Task: estimate the MACE-MPA-0 (machine-learned potential) result for cubic lanthanum(III) hydride (+0.5% uniaxial strain parallel to [110]).
Answer: volume 11 Å³/atom